HSE06 hybrid DFT run on NaCu2LaP2 in #164 (remark: doubtful: it includes the strain energy of another functional's geometry) finished: enthalpy of formation = -0.83 eV/atom
PET-MAD-S 1.6 (machine-learned potential) run on Ba2CuAgSb2 in #187, uniaxial strain ∥ [11-20]: +1% finished: average volume per atom = 30.8 Å3/atom
MACE-MPA-0 (machine-learned potential) run on Li2CdSiS2Se2 in #42 finished: K0 = 35 GPa
B3PW91 run on wurtzite HgTe in P63mc, on the lattice of CdTe (remark: doubtful: the run may have ended in a false, metastable or unconverged electronic or spin state) finished: calculated energy gap = 0.00 eV [experiment: unstrained HgTe (phase not stated): band gap 0.0 eV (zero-gap material)]
PET-OMat-S (machine-learned potential) run on CaCo3SiGe3O12 in #148 finished: elastic stiffness coefficient c44 = 107.7 GPa, Poisson's ratio νH in the Hill approximation = 0.259, longitudinal sound speed in the polycrystalline material = 7.804 km s⁻¹, transverse elastic wave velocity in the polycrystal = 4.454 km s⁻¹, elastic-constant Debye temperature TD = 692.2 K
DFT (PBEsol) run on FeCoMn4 in #11 (remark: doubtful) finished: average volume per atom = 10.5 Å3/atom
DFT (PBEsol) run on Zr2TiCo3Cu6 in Fmmm, +1.6% biaxial strain in the (001) plane finished: average volume per atom = 13.0 Å3/atom
GW (G0W0 from HSE06) run on Ag5Se2Cl in #12 finished: calculated minimum direct band gap = 2.646 eV
HSE06 hybrid DFT run on CdHgSe2 in Imma (remark: doubtful: it includes the strain energy of another functional's geometry) finished: energy relative to the ordered P4/mmm structure = -9.031 meV per atom
rVV10 run on Hf3TiCu2 in Amm2 (remark: doubtful: it includes the strain energy of another functional's geometry) finished: enthalpy of formation = -0.12 eV/atom
EAM (force field) run on TaPt2Al5 in I4/mmm (remark: doubtful: it relaxed to a cell whose proportions differ from the given one's by over 8%) finished: minimum optical phonon frequency ω_min at the Γ point (imaginary modes negative) = 61.04 cm-1
SevenNet-l3i5 (machine-learned potential) run on DyCu2Si2 in #139, uniaxial strain ∥ [001]: +1% finished: average volume per atom = 15.8 Å3/atom
PBEsol+D3(BJ) run on ZnSiPBi in #9 finished: calculated energy gap = 0.40 eV
PET-MAD-S 1.6 (machine-learned potential) run on Ca3Ag2Ga in #123, (100) biaxial strain, ε = +2% finished: strain energy = 3.659 meV per atom, mean biaxial stress (tension positive) = 1.239 GPa
r2SCAN meta-GGA run on TaWN2 in #187 (remark: without LO-TO splitting) finished: highest phonon wavenumber at q = 0 (without LO–TO splitting) = 554 cm-1
DFT (PBEsol) run on BaMnOsO6 in #149, 120-degree spiral spin configuration finished: avg. NN distance rNN = 1.973 Å
r2SCAN meta-GGA run on PtNi9 in #187, without spin polarization (remark: doubtful: it includes the strain energy of another functional's geometry) finished: energy with respect to the ferromagnetically initialized state = 115.9 meV per Ni atom
SOGGA run on CSe2 in #136 finished: average electron effective mass = 1.24 mₑ
r2SCAN meta-GGA run on La2Ni4ZnGa3 in #115, uniaxial strain ∥ [110]: +2.4% finished: lattice parameter a = 4.229 Å, unit cell dimension c = 9.670 Å, ρ_calc = 7.568 g/cm³, avg. NN distance rNN = 2.573 Å, shortest Zn–neighbor distance in the first coordination shell = 2.459 Å, maximum first-shell bond length around zinc = 2.459 Å
BEEF-vdW run on Ga5C3N in #186 finished: enthalpy of formation = 0.33 eV/atom
DFT (PBEsol) run on spinel MgSc2S4 finished: minimum optical phonon frequency ω_min at the Γ point (imaginary modes negative) = 86.70 cm-1, average electronic part of the relative permittivity = 6.611, directionally averaged long-wavelength refractive index = 2.571, birefringence (ne − no) = 0.000
DFT (PBEsol) run on VNbMoMn in #131 finished: enthalpy of formation = -0.10 eV/atom
DFT-LDA run on AlB2-type PuB2 in #191, +3% uniaxial deformation along [0001], cell otherwise fixed (remark: not the ground state) finished: calculated energy gap = 0.00 eV
PET-OMAD-S (machine-learned potential) run on Au2CuIn in I-4m2 finished: K0 = 125 GPa
HSE06 hybrid DFT run on Sn8Pb in #139 (remark: doubtful) finished: electronic density of states near the Fermi level (within about 0.2 eV) = 0.443 states/eV per atom
BLYP run on Al2Te5 in #12, with the lattice vectors of Tl2Te5 finished: electronic density of states near the Fermi level (within about 0.2 eV) = 0.507 states/eV per atom
DFT (PBEsol) run on Pt5NiGeSi2 in #119 finished: electronic density of states near the Fermi level (within about 0.2 eV) = 0.314 states/eV per atom
DFT (PBEsol) run on ordered Mg0.25Zn0.75S in #215 finished: elastic stiffness coefficient c44 = 40.07 GPa, Poisson's ratio νH in the Hill approximation = 0.326, longitudinal sound speed in the polycrystalline material = 5.538 km s⁻¹, transverse elastic wave velocity in the polycrystal = 2.815 km s⁻¹, elastic-constant Debye temperature TD = 345.9 K
r2SCAN+rVV10 run on Si2S3 in R-3, on the lattice of Ge2S3 finished: avg. NN distance rNN = 2.358 Å, average Si-site bond length (first coordination sphere) = 2.366 Å
DFT (PBEsol) run on Y4Sb3Se in #25 finished: enthalpy of formation = -1.28 eV/atom
mTASK run on KCN in #9, P = 0.5 GPa finished: median energy of optical transitions = 14.13 eV
DFT (PBEsol) run on zinc-blende VS finished: magnetic moment per atom = 1.10 μ_B/atom